Calculated properties

Cs2O16Se3U2 (space group P-421m, tetragonal)
functional: r²SCAN + spin-orbit coupling
valence-band spin-splitting energy: 15 meV
spin splitting ΔCB: 9 meV

NpO8Te2Tl2 (space group P-1, triclinic)
functional: r²SCAN+U
mean Bader effective charge QB of Tl: 0.79 e
mean Bader effective charge QB of Np: 2.90 e
mean Bader effective charge QB of Te: 2.33 e
mean Bader effective charge QB of O: -1.14 e

La2Ag3InGa4 intermetallic (space group P-4m2, tetragonal)
functional: r²SCAN
absorption cross section per particle volume (C_abs/V) for a small sphere immersed in water, 400 to 700 nm: 17 μm²/μm³
absorption cross section per particle volume (C_abs/V) for a small sphere immersed in water, 700 to 1350 nm: 6.3 μm²/μm³

Ce6Ru2Hg (space group C2/m)
functional: r²SCAN
zz component of the Ru electric-field-gradient tensor in its principal axis system: 20.4 ×10²¹ V/m²
ruthenium electric field gradient (EFG) asymmetry parameter: 0.16
magnitude of the Ru quadrupole coupling constant: 227 MHz
highest Ru NQR frequency: 67.6 MHz

Sc3Au (space group Pnma)
functional: r²SCAN
computed Eg: 0.00 eV

magnesium vanadium oxide (Mg9V10O24) (space group P-1, triclinic)
functional: r²SCAN+U
elastic stiffness constant C24: -16.6 GPa
elastic stiffness constant C25: 0.4 GPa
elastic stiffness constant C26: 6.8 GPa
elastic stiffness constant C34: -4.0 GPa
elastic stiffness constant C35: -3.0 GPa
elastic stiffness constant C36: -1.8 GPa

BaZrSe3 (barium zirconium selenide) (space group Pnma, orthorhombic)
functional: r²SCAN+rVV10
mean Bader effective charge QB of Ba: 1.48 e
mean Bader effective charge QB of Zr: 2.06 e
mean Bader effective charge QB of Se: -1.18 e

RuAl2 intermetallic (space group I4/mmm, tetragonal)
functional: r²SCAN
worst-axis ρ0λ: 454 ×10⁻¹⁶ Ω m²

lithium silver vanadium selenide (Li2AgVSe4) (space group I-4, tetragonal)
functional: r²SCAN
cell volume per atom: 24.4 Å³ per atom

tantalum nickel germanide (Ta4NiGe) (space group I422, tetragonal)
functional: r²SCAN
optical reflectivity R at 450 nm: 49 %
optical reflectivity R at 550 nm: 47 %
optical reflectivity R at 633 nm: 51 %
optical reflectivity R at 650 nm: 52 %

strontium zinc oxide (Sr2ZnO3) (space group Immm, orthorhombic)
functional: r²SCAN
formation enthalpy: -2.45 eV/atom

calcium scandium boride (CaScB4) (space group P6/mmm, hexagonal)
functional: r²SCAN
mean Bader effective charge QB of Ca: 1.31 e
mean Bader effective charge QB of Sc: 1.64 e
mean Bader effective charge QB of B: -0.74 e

potassium cadmium fluoride (K2Cd3F8) (space group C2/m, monoclinic)
functional: r²SCAN
hole effective mass along c: 3.5 mₑ
hole mass along the b-axis: 8.5 mₑ

ScTiNb intermetallic (space group P4/nmm, tetragonal)
functional: r²SCAN
largest on-site spin moment (sphere-integrated): 0.96 μ_B

Ba4AuSe3 (space group Pm-3m)
functional: r²SCAN+rVV10
cell volume per atom: 36.2 Å³ per atom

Y3Pt3InSn2 intermetallic (space group Amm2, orthorhombic)
functional: r²SCAN
remark: metallic, and in good metals electrons carry most of the heat
Pugh ratio (K/G): 2.23
longitudinal acoustic velocity: 4.26 km s⁻¹
S-wave velocity VS: 2.25 km s⁻¹
mean sound velocity vm: 2.52 km s⁻¹
θD: 269 K
minimum phonon thermal conductivity: 0.63 W/m-K

LaScO2Te (space group Cmcm)
functional: r²SCAN shifted to the HSE06 gap
zero-frequency electronic refractive index: 2.60
high-frequency relative permittivity: 6.78
RI at 589 nm: 2.87
birefringence in the long-wavelength limit: 0.250
birefringence value (Δn) at λ = 589 nm: 0.391
threshold energy for direct absorption of 1 per micrometer: 2.65 eV

RhAl8 intermetallic (space group I4/mmm, tetragonal)
functional: r²SCAN
zz component of the Rh electric-field-gradient tensor in its principal axis system: 1.65 ×10²¹ V/m²
rhodium electric field gradient (EFG) asymmetry parameter: 0.00

PTeZr2 (space group R3m, rhombohedral)
functional: r²SCAN
computed Eg: 0.00 eV

Ba2MnScO6 (space group Fm-3m)
functional: r²SCAN+U
zz component of the Ba electric-field-gradient tensor in its principal axis system: 0.00 ×10²¹ V/m²
zz component of the Mn electric-field-gradient tensor in its principal axis system: 0.00 ×10²¹ V/m²
zz component of the Sc electric-field-gradient tensor in its principal axis system: 0.00 ×10²¹ V/m²
zz component of the O electric-field-gradient tensor in its principal axis system: 4.46 ×10²¹ V/m²
oxygen electric field gradient (EFG) asymmetry parameter: 0.00
magnitude of the O quadrupole coupling constant: 2.76 MHz

Li15Pd4 intermetallic (space group I-43d, cubic)
functional: r²SCAN
real permittivity ε′ at 633 nm: -9.7
imaginary part of the dielectric function at 633 nm: 5.6

CLa2MgSb (space group P4/mmm, tetragonal)
functional: r²SCAN
N_5d(EF) of La in states/(eV·La atom): 0.57
N_4f(EF) of La in states/(eV·La atom): 0.10
N_2p(EF) of C in states/(eV·C atom): 0.18
N_5s(EF) of Sb in states/(eV·Sb atom): 0.011
N_5p(EF) of Sb in states/(eV·Sb atom): 0.071

B4H16Zr (space group P-43m, cubic)
functional: r²SCAN+rVV10
zz component of the Zr electric-field-gradient tensor in its principal axis system: 0.00 ×10²¹ V/m²
zz component of the B electric-field-gradient tensor in its principal axis system: -1.36 ×10²¹ V/m²
boron electric field gradient (EFG) asymmetry parameter: 0.00
magnitude of the B quadrupole coupling constant: 1.34 MHz
highest B NQR frequency: 0.668 MHz

Br3Ce3O6Ta (space group P63/m, hexagonal)
functional: r²SCAN+U
formation enthalpy: -3.23 eV/atom

Ti3RuCu2 intermetallic (space group P4/mmm, tetragonal)
functional: r²SCAN
imaginary part of the interband dielectric function at 0.5 eV: 52
imaginary part of the interband dielectric function at 0.75 eV: 34
imaginary part of the interband dielectric function at 1 eV: 29
imaginary part of the interband dielectric function at 1.25 eV: 25
imaginary part of the interband dielectric function at 1.5 eV: 26
imaginary part of the interband dielectric function at 2 eV: 18

sodium barium silver hydride (NaBaAgH4) (space group P3m1, trigonal)
functional: r²SCAN
cell volume per atom: 15.5 Å³ per atom

Sc2Cu2Ga3 intermetallic (space group Cmcm, orthorhombic)
functional: r²SCAN
unscreened Drude plasma energy: 3.28 eV
lowest unscreened intraband plasma energy over electric-field directions: 2.85 eV
first (lowest) plasmon energy: 14.31 eV
−ε′/ε″ (633 nm): 0.03
percentage of solar radiation absorbed by an opaque slab: 43 %
daylight transmission at 10 nm thickness: 27 %

B3CHf3 (space group Cmcm, orthorhombic)
functional: r²SCAN
cell volume per atom: 11.6 Å³ per atom

ordered K0.5Li0.5I (space group Cmcm, orthorhombic)
functional: r²SCAN+rVV10
formation enthalpy: -1.52 eV/atom

YAg4Si2 (space group Cmmm)
functional: r²SCAN
imaginary part of the interband dielectric function at 0.5 eV: 76
imaginary part of the interband dielectric function at 0.75 eV: 39
imaginary part of the interband dielectric function at 1 eV: 31
imaginary part of the interband dielectric function at 1.25 eV: 20
imaginary part of the interband dielectric function at 1.5 eV: 14
imaginary part of the interband dielectric function at 2 eV: 9.9

Ca3Zn2Bi4 intermetallic (space group C2/m, monoclinic)
functional: r²SCAN+rVV10
dNN(Zn–Bi): 2.82 angstrom
dNN(Ca–Bi): 3.12 angstrom

YRuAl5 intermetallic (space group P4/mmm, tetragonal)
functional: r²SCAN
real permittivity ε′ at 633 nm: -0.60
imaginary part of the dielectric function at 633 nm: 17